Calculated properties

| Crystal | Symmetry | System | Functional | Remark | CBM effective mass [m0] |
|---|---|---|---|---|---|
| TiSi3O8 | P3m1, no. 156 | (10-10)-plane biaxial strain: +4.5% | r2SCAN | doubtful | 6.18 |